Simulation summary

1. an isolated pair of neutral Zr and Pt atoms, lowest electronic state found, classical scattering by the repulsive part of the potential, by centre-of-mass energy: scalar-relativistic PBE0 (remark: not checked against measurements) MTCS at 100 eV 4.91 Å², MTCS at 300 eV 3.31 Å², MTCS at 1000 eV 1.96 Å², MTCS at 3000 eV 1.09 Å²
2. Mn–Rb pair (neutral atoms, isolated), energy: CM frame, scattering: classical, potential: repulsive part, state: lowest found: scalar-relativistic PBE0 (remark: not checked against measurements) MTCS at 100 eV 3.92 Å², MTCS at 300 eV 2.41 Å², MTCS at 1000 eV 1.30 Å², MTCS at 3000 eV 0.650 Å²
3. Sc–Pt pair (neutral atoms, isolated), energy: CM frame, scattering: classical, potential: repulsive part, state: lowest found: scalar-relativistic r2SCAN (remark: not checked against measurements) MTCS at 100 eV 4.11 Å², MTCS at 300 eV 2.69 Å², MTCS at 1000 eV 1.53 Å², MTCS at 3000 eV 0.819 Å²
4. Fe–Mo pair (neutral atoms, isolated), energy: CM frame, scattering: classical, potential: repulsive part, state: lowest found: scalar-relativistic MP2 (remark: not checked against measurements; less sure, as one determinant describes the pair poorly; far from CCSD(T), as second order isn't enough) MTCS at 100 eV 3.51 Å², MTCS at 300 eV 2.33 Å², MTCS at 1000 eV 1.35 Å², MTCS at 3000 eV 0.716 Å²
5. an isolated pair of neutral Fe and Sb atoms, lowest electronic state found, classical scattering by the repulsive part of the potential, by centre-of-mass energy: scalar-relativistic MP2 (remark: not checked against measurements; less sure, as one determinant describes the pair poorly) MTCS at 100 eV 4.39 Å², MTCS at 300 eV 2.79 Å²
6. P–K pair (neutral atoms, isolated), energy: CM frame, scattering: classical, potential: repulsive part, state: lowest found: scalar-relativistic r2SCAN (remark: not checked against measurements) MTCS at 100 eV 3.38 Å², MTCS at 300 eV 1.91 Å², MTCS at 1000 eV 0.814 Å², MTCS at 3000 eV 0.351 Å²
7. Cr–Ta pair (neutral atoms, isolated), energy: CM frame, scattering: classical, potential: repulsive part, state: lowest found: scalar-relativistic ωB97M-V (remark: not checked against measurements) MTCS at 100 eV 3.79 Å², MTCS at 300 eV 2.54 Å², MTCS at 1000 eV 1.49 Å², MTCS at 3000 eV 0.817 Å²
8. S–Hg pair (neutral atoms, isolated), energy: CM frame, scattering: classical, potential: repulsive part, state: lowest found: scalar-relativistic r2SCAN (remark: not checked against measurements) MTCS at 100 eV 4.20 Å², MTCS at 300 eV 2.64 Å², MTCS at 1000 eV 1.44 Å², MTCS at 3000 eV 0.733 Å²
9. Ar–K pair (neutral atoms, isolated), energy: CM frame, scattering: classical, potential: repulsive part, state: lowest found: scalar-relativistic Hartree-Fock (remark: not checked against measurements) MTCS at 100 eV 3.95 Å², MTCS at 300 eV 2.11 Å², MTCS at 1000 eV 0.925 Å², MTCS at 3000 eV 0.396 Å²
10. Na–Ni pair (neutral atoms, isolated), energy: CM frame, scattering: classical, potential: repulsive part, state: lowest found: scalar-relativistic ωB97M-V (remark: not checked against measurements) MTCS at 100 eV 2.67 Å², MTCS at 300 eV 1.55 Å², MTCS at 1000 eV 0.729 Å², MTCS at 3000 eV 0.337 Å²
11. an isolated pair of neutral Zn and Zr atoms, lowest electronic state found, classical scattering by the repulsive part of the potential, by centre-of-mass energy: scalar-relativistic Hartree-Fock (remark: not checked against measurements) MTCS at 100 eV 4.16 Å², MTCS at 300 eV 2.52 Å², MTCS at 1000 eV 1.40 Å², MTCS at 3000 eV 0.747 Å²
12. Ge–Se pair (neutral atoms, isolated), energy: CM frame, scattering: classical, potential: repulsive part, state: lowest found: scalar-relativistic r2SCAN (remark: not checked against measurements) MTCS at 100 eV 3.89 Å², MTCS at 300 eV 2.43 Å², MTCS at 1000 eV 1.37 Å², MTCS at 3000 eV 0.709 Å²
13. Li–Br pair (neutral atoms, isolated), energy: CM frame, scattering: classical, potential: repulsive part, state: lowest found: scalar-relativistic PBE0 (remark: not checked against measurements) MTCS at 100 eV 1.88 Å², MTCS at 300 eV 0.939 Å², MTCS at 1000 eV 0.376 Å², MTCS at 3000 eV 0.138 Å²
14. Ti–Mo pair (neutral atoms, isolated), energy: CM frame, scattering: classical, potential: repulsive part, state: lowest found: scalar-relativistic PBE0 (remark: not checked against measurements) MTCS at 100 eV 3.62 Å², MTCS at 300 eV 2.36 Å², MTCS at 1000 eV 1.32 Å², MTCS at 3000 eV 0.666 Å²
15. an isolated pair of neutral Y and Cs atoms, lowest electronic state found, classical scattering by the repulsive part of the potential, by centre-of-mass energy: scalar-relativistic Hartree-Fock (remark: not checked against measurements) MTCS at 100 eV 6.27 Å², MTCS at 300 eV 3.73 Å², MTCS at 1000 eV 1.94 Å², MTCS at 3000 eV 1.03 Å²
16. Rb–Hf pair (neutral atoms, isolated), energy: CM frame, scattering: classical, potential: repulsive part, state: lowest found: scalar-relativistic LDA (remark: not checked against measurements) MTCS at 100 eV 5.08 Å², MTCS at 300 eV 3.20 Å², MTCS at 1000 eV 1.78 Å², MTCS at 3000 eV 0.993 Å²